{"formula": "amorphous InGaZnO₄ generated with a cooling rate of 270 K/ps", "case": "O atom (bonded to 3 Ga at 1.82 to 1.99 Å), defect-free, quenched sample 6", "xc": "HSE06 on r2SCAN geometries", "remark": "such values missed their lab check; a learned potential made the glass", "electric quadrupole coupling constant C_Q of the O-17 nucleus [MHz]": 5.94}
{"formula": "reaction Ta(N(CH3)2)N* → TaN* + N(CH3)2* on N-terminated ε-TaN(10-11)", "xc": "RPBE//rev-vdW-DF2", "remark": "this method puts whole depositions too far uphill", "ΔE_rxn (species adsorbed separately) [eV]": 0.34}